Computed values

Compound & System & Functional & Remark & Thermodynamic threshold energy at 0 K [eV] \\
\hline
the gas-phase dissociative electron attachment e⁻ + RuOBr → RuBr⁻ + O & - & ωB97M-V//ωB97X-D3(BJ) & not checked against measurements; a ground state's spin is unsure & 3.04 \\
gas-phase ion-pair formation e⁻ + Ru(allyl)I → RuI⁻ + allyl⁺ + e⁻ & - & B2GP-PLYP-D3(BJ)//ωB97X-D3(BJ) & not checked against measurements & 9.70 \\
gas-phase DEA pathway from SiF$_2$(OSiH$_3$) to the fragment anion SiH$_3$O⁻ and its neutral counterpart SiF$_2$ & - & CCSD(T)//ωB97X-D3(BJ) & not checked against measurements & 0.42 \\
gas-phase dissociative electron attachment e⁻ + CH2NHMe → MeN=CH2 + H⁻ & parent molecule: methylaminomethyl radical & PBE0-D3(BJ)//ωB97X-D3(BJ) & not checked against measurements & 1.03 \\
gas-phase dissociative ionization e⁻ + CF2=CFCH=CH2 → CH2CCFCF2⁺ + H + 2 e⁻ & parent molecule: 1,1,2-trifluoro-1,3-butadiene & B2GP-PLYP-D3(BJ)//ωB97X-D3(BJ) & this method's mean absolute error is over its lab check's limit & 11.91 \\
dissociative electron ionisation of isolated Mn(CO) (products: Mn, CO⁺, 2 e⁻) & - & CCSD(T)//ωB97X-D3(BJ) & not checked against measurements & 14.01 \\
gas-phase dissociative electron attachment e⁻ + SiHMe(OEt) → SiMe(OEt)⁻ + H & - & r2SCAN-D4//ωB97X-D3(BJ) & not checked against measurements & 2.19 \\
gas-phase dissociative ionization e⁻ + Si(OMe)3(StBu) → Si(OMe)3⁺ + StBu + 2 e⁻ & - & ωB97M-V//ωB97X-D3(BJ) & not checked against measurements & 10.11 \\
gas-phase ion-pair formation e⁻ + TaCl(NMe2) → Ta(NMe2)⁺ + Cl⁻ + e⁻ & - & r2SCAN-D4//ωB97X-D3(BJ) & not checked against measurements; a ground state's spin is unsure & 7.98 \\
the gas-phase dissociative electron attachment e⁻ + PH2(NCO) → PH2⁻ + NCO & - & PBE0-D3(BJ)//ωB97X-D3(BJ) & not checked against measurements & 2.41 \\
IF$_3$ + F⁺ + 2e⁻ channel in the electron ionization of gas-phase IF$_4$ & - & ωB97M-V//ωB97X-D3(BJ) & not checked against measurements & 19.25 \\
gas-phase dissociative ionization e⁻ + RhCp(CO) → RhCp⁺ + CO + 2 e⁻ & - & r2SCAN-D4//ωB97X-D3(BJ) & not checked against measurements; a ground state's spin is unsure & 8.81 \\
gas-phase dissociative electron attachment e⁻ + ScMe3 → ScMe2 + CH3⁻ & - & PBE0-D3(BJ)//ωB97X-D3(BJ) & not checked against measurements & 2.87 \\
the gas-phase dissociative electron attachment e⁻ + MoCl5(NHMe) → MoCl5 + NHMe⁻ & - & PBE0-D3(BJ)//ωB97X-D3(BJ) & not checked against measurements & 1.13 \\
the gas-phase dissociative electron attachment e⁻ + SeCl(OiPr) → SeCl⁻ + OiPr & - & PBE0-D3(BJ)//ωB97X-D3(BJ) & not checked against measurements & -0.04 \\
the gas-phase ion-pair formation e⁻ + GeH2I → GeHI⁺ + H⁻ + e⁻ & - & B2GP-PLYP-D3(BJ)//ωB97X-D3(BJ) & not checked against measurements & 10.22 \\
the gas-phase ion-pair formation e⁻ + GeMeCl3 → GeCl3⁻ + CH3⁺ + e⁻ & - & r2SCAN-D4//ωB97X-D3(BJ) & not checked against measurements & 9.49 \\
gas-phase dissociative ionization e⁻ + ZrCl(OMe)3 → ZrCl(OMe)2⁺ + OCH3 + 2 e⁻ & - & ωB97M-V//ωB97X-D3(BJ) & not checked against measurements & 11.33 \\
gas-phase electron-impact dissociative ionization VBr + e⁻ → V⁺ + Br + 2e⁻ & - & r2SCAN-D4//ωB97X-D3(BJ) & not checked against measurements; includes a large, rough spin-orbit shift & 10.72 \\
the gas-phase dissociative electron attachment e⁻ + Ge(OEt)4 → Ge(OEt)3⁻ + OEt & - & PBE0-D3(BJ)//ωB97X-D3(BJ) & not checked against measurements; a structure keeps a stray imaginary mode & 1.16 \\
electron ionization of gaseous Ru(CO)$_2$(NH$_3$) with neutral loss of Ru(CO)$_2$ to leave NH$_3$⁺ and 2 free electrons & - & CCSD(T)//ωB97X-D3(BJ) & not checked against measurements & 11.62 \\
dissociative ionization of gas-phase SiHF$_3$ by electron impact to give SiF$_3$⁺ + H + 2e⁻ & - & ωB97M-V//ωB97X-D3(BJ) & not checked against measurements & 13.29 \\
gas-phase ion-pair formation e⁻ + Sn(nBu)Cl3 → Sn(nBu)Cl2⁺ + Cl⁻ + e⁻ & - & PBE0-D3(BJ)//ωB97X-D3(BJ) & not checked against measurements & 7.45 \\
gas-phase dissociative ionization e⁻ + CuCp(SMe2) → CuCp + Me2S⁺ + 2 e⁻ & - & r2SCAN-D4//ωB97X-D3(BJ) & not checked against measurements & 10.35 \\